At the WC level, a (0001)-oriented surface of Ni2 Se3 Sn1 (P-3m1, trigonal) (5.1 Å thick layer) (remark: doubtful: it includes the strain energy of another functional's geometry) shows a surface energy per unit area of 0.43 J m-2.
According to r2SCAN, Nb2 Ni1 Si2 (C2/m, monoclinic) has a volume per atom of 14.1 Å³/atom.
According to vdW-DF3-opt2, a (001)-oriented surface of Cu1 Zr8 (I4/mmm, tetragonal) (4.2 Å thick layer) has a work function Φ of 3.90 eV.
According to r2SCAN, a (010)-oriented surface of La1 Ni2 Zn5 (Immm, orthorhombic) (10.8 Å thick layer) has a mean nearest-neighbor separation of 2.479 Å, a distance between the top and bottom atomic planes of the slab of 9.539 Å and a shortest interatomic distance of 2.362 Å.
According to r2SCAN+SOC, a (11-20)-oriented surface of In2 Ir1 Mg4 Pt1 (P-6m2, hexagonal) (11.5 Å thick layer) has a work function Φ of 4.26 eV.
At the SevenNet-0 (machine-learned potential) level, As1 Ga2 In2 N3 (P3m1, trigonal) shows a min. optical phonon freq. at Γ (imag. as negative) of 41.61 1/cm.
At the rev-vdW-DF2 level, AgP2BiSe6 (R-3) shows a harmonic mean of the directional hole effective masses of 1.533 m₀.
According to r2SCAN+D3(BJ), an atomically thin sheet of ordered HfSe<sub>1.2</sub>Te<sub>0.8</sub> (Cm, monoclinic) (2L) has a VBM depth below vacuum of 5.01 eV.
According to HSE06, Ga incorporated on the Zn sublattice (site 1 of 2) in ordered Mg<sub>0.2</sub>Zn<sub>0.8</sub>O (Immm, orthorhombic) (1 of 20 replaced) (remark: doubtful: it includes the strain energy of another functional's geometry) has a substitution energy of 0.82 eV.
At the PBEsol level, Mo incorporated on the Ta sublattice in C1 Rh1 Ta2 (R-3m, rhombohedral) (1 of 14 replaced) shows a DOS near E<sub>F</sub> (about ±0.4 eV) of 0.557 states/eV per atom.
At the LDA+SOC level, VO (vanadium monoxide) (P4/nmm, tetragonal) shows a DOS near E<sub>F</sub> (about ±0.2 eV) of 0.780 states/eV per atom.
According to EV93, As1 Mn1 O6 Sr2 (I4/m, tetragonal) has a computed HOMO-LUMO gap of 0.000 eV.
According to PET-OMat-S (machine-learned potential), a neutral Te vacancy (site 2 of 3) in ordered Mg<sub>0.25</sub>Hg<sub>0.75</sub>Te (Pmn2<sub>1</sub>, orthorhombic) (pure-element reservoirs, 32-atom supercell) has an energy of formation of 1.63 eV.
At the PBEsol+DMFT level, a neutral Co vacancy (site 2 of 3) in Co5PtAl6 (Cmmm) (36-atom cell) shows a largest long-lived d-shell local moment in the paramagnetic state of 0.285 μB and a largest unscreened (instantaneous) d-shell local moment of 1.352 μB.
According to HISS, the (010) surface of GeS2 (Fdd2) (9.4 Å film) has a computed band gap of 3.13 eV. As measured, bulk GeS2 (phase not stated) has a band gap of 3.4 eV.
At the PBEsol level, ordered BeZnS<sub>0.5</sub>Te<sub>1.5</sub> (Pmm2, orthorhombic) shows a harmonic mean of the directional hole effective masses of 0.282 m₀.
At the PBEsol+DMFT level, Hf1 In1 Ti2 (P4/mmm, tetragonal) shows a computed band gap of 0.00 eV.
At the PBEsol+D3 level, ordered Zn<sub>0.5</sub>Cd<sub>0.25</sub>Hg<sub>0.25</sub>Te<sub>0.75</sub>Se<sub>0.25</sub> (Cm, monoclinic) (remark: doubtful: it includes the strain energy of another functional's geometry) shows an enthalpy of formation of -0.23 eV/atom.
According to SG4, Ba2Sr2SO3 (I4/mmm) has an ω<sub>max</sub>(Γ) of the simulation cell of 341.2 1/cm.
At the r2SCAN level, a neutral Mn vacancy in Ir7 Mn1 (I4/mmm, tetragonal) (calculated in a cell of 32 atoms) shows a DOS near E<sub>F</sub> (about ±0.4 eV) of 0.963 states/eV per atom, a spin polarization near the Fermi level of 7.99 %, a net spin magnetic moment per cell of 3.7 μB and a maximum atom-resolved spin moment of 3.776 μB.
According to PBEsol, Ge incorporated on the Ta sublattice in Ta<sub>2</sub>N (ditantalum nitride) (P-31m, trigonal) (1 of 18 replaced) has a substitution energy of 3.04 eV.
At the HISS level, a (110)-oriented surface of ordered Hf<sub>0.5</sub>Ti<sub>0.5</sub>Se<sub>2</sub> (Imma, orthorhombic) (7.7 Å thick layer) shows a computed band gap of 1.14 eV.
According to PBEsol, Ti2RhS4 (C2/m) has an enthalpy of formation of -1.26 eV/atom.
At the sX-LDA level, TaIrO4 (C2/m) shows a computed minimum vertical band gap of 2.727 eV.